Simulation summary

According to LDA, Cu2CdPbSe2Te2 (Fmm2) (at 2 GPa) has a V/N of 25.9 A^3/atom. According to HSE06, Hf2V2N3 (Imm2, #44) has a computed VBM–CBM gap of 0.00 eV. According to PBEsol, wurtzite cadmium(II) selenide (P63mc, #186) ([1-100], [0001] shear strain component = +3.38%) (remark: doubtful) has an average lattice thermal conductivity at room temperature of 7.054 W/m·K and an average lattice thermal conductivity of the isotopically pure crystal at room temperature of 7.230 W/m·K. When unstrained CdSe (P63mc) is measured, the thermal conductivity is 9 W/(m K) (300 K, approximate). According to PBEsol, Ba3As2P (P-62m, #189) has a Debye temperature from elastic constants of 196.8 K. At the LDA level, Mg4HgO5 (I4/m, #87) shows a C33 of 275.6 GPa, a C44 of 103.6 GPa, a ν_VRH of 0.255, a polycrystalline longitudinal sound velocity of 6.834 km s⁻¹, a transverse elastic wave velocity in the polycrystal of 3.920 km s⁻¹ and a Debye temperature from elastic constants of 596.8 K. At the r²SCAN level, WV2S2Se4 (Cm, #8) (at the lattice parameters of WMo2S2Se4) shows a magnetization M of 0.20 Bohr magnetons per atom. At the SOGGA level, CaZrTi2O7 (C2, #5) shows an orientationally averaged effective hole mass (harmonic average) of 2.126 mₑ. According to MS-PBEl, Ti4S3O3 (C2) (remark: doubtful: it includes the strain energy of another functional's geometry) has an enthalpy of mixing ΔH_mix from the Immm end members Ti2O3 and Ti2S3 of 144.8 meV atom⁻¹. According to r²SCAN+D3(BJ)-ATM, RbKNb2O6 (R3m, #160) has a CBM effective mass of 0.88 mₑ. At the PET-OMAD-S (machine-learned potential) level, Pb2Ge7Si (Imm2, #44) shows a bulk modulus of 53 GPa. According to PET-OMAD-S (machine-learned potential), InGaPAs (P3m1, #156) has a V/N of 24.1 A^3/atom. According to HSE06, LuPdCuSn (F-43m, #216) has a ΔE_f of -0.75 eV atom⁻¹. At the HSE06 level, MgNi2Sb (Fm-3m) shows a ΔE_f of -0.35 eV atom⁻¹. According to MACE-MPA-0 (machine-learned potential), Sr2ZnO3 (Immm) has a lowest Γ-point phonon frequency excluding acoustic modes (imaginary reported as negative) of -190.1 cm⁻¹. According to rVV10, TiSnS2Se2 (P-3m1, #164) has a V/N of 23.4 A^3/atom. According to PBEsol, InAlPAs (R3m, #160) ((0001) biaxial strain, ε = +1%) has a computed E_g (direct) of 1.101 eV. According to DD-r²SCANH+SOC, BaZnOSe (P63mc, #186) has a computed VBM–CBM gap of 3.67 eV. At the PBEsol level, TaS (tantalum monosulfide) (P63/mmc, #194) shows a ΔE_f of -0.88 eV atom⁻¹. At the PBEsol level, YCuAs (P63/mmc, #194) shows a bulk resistivity at room temperature of 34.3 μΩ cm. According to mBJ, Y2ScInN4 (Cmmm, #65) (uniaxial strain ∥ [010]: -3%) has a computed VBM–CBM gap of 1.75 eV. According to rVV10, Pb4Mg2S3Se3 (C2/m) has an orientationally averaged effective hole mass (harmonic average) of 0.244 mₑ. According to PBEsol, Cs3TeO4F (P-43m, #215) has a lowest Γ-point phonon frequency excluding acoustic modes (imaginary reported as negative) of 30.45 cm⁻¹. At the PBEsol level, Zn5Cu4 (I4/mmm) (on the lattice of Au5Cu4) shows a lowest Γ-point phonon frequency excluding acoustic modes (imaginary reported as negative) of 49.31 cm⁻¹. At the PBEsol level, Ba2CaS3 (P-3m1, #164) shows a bulk modulus of 50 GPa. According to LDA, RbLiWO4 (I-4, #82) (remark: doubtful) has an orientationally averaged effective hole mass (harmonic average) of 4.372 mₑ. According to optB88-vdW, In3Ga2N4As (R3m, #160) (uniaxial strain ∥ [0001]: +0.75%) has a D(E) averaged from about 0.2 eV below to about 0.2 eV above E_F of 0.045 states/eV per atom. At the PBEsol level, SrTiP2O8 (P-3, #147) shows a C13 of 38.80 GPa, a C33 of 85.38 GPa, a C44 of 36.09 GPa, a ν_VRH of 0.209, a polycrystalline longitudinal sound velocity of 4.958 km s⁻¹ and a transverse elastic wave velocity in the polycrystal of 3.008 km s⁻¹. According to BEEF-vdW, In3GaP3Sb (Pm, #6) has a V/N of 27.7 A^3/atom. According to r²SCAN, HfZrZnAg (P4mm, #99) has a density ρ of 9.635 g cm⁻³, a ⟨d_NN⟩ of 2.838 Å, a unit-cell edge length a of 3.352 Å, a unit-cell edge length c of 6.792 Å and a mean Zn-site bond distance (CN = 14) of 3.051 Å. According to LDA, Ti2MoS4Se2 (P-6m2, #187) (remark: doubtful: it includes the strain energy of another functional's geometry) has a ΔE_f of -1.16 eV atom⁻¹. According to HSE06+D3(BJ), Sn2ZrSe6 (R-3, #148) has a computed E_g (direct) of 1.016 eV. At the PET-OMAD-S (machine-learned potential) level, GaB4P4Sb (I-4, #82) shows a G_Hill of 95.55 GPa, a polycrystalline Young's modulus (Hill) of 230.5 GPa, a C11 of 243.3 GPa, a C12 of 64.12 GPa, a C13 of 83.30 GPa and a C33 of 228.3 GPa.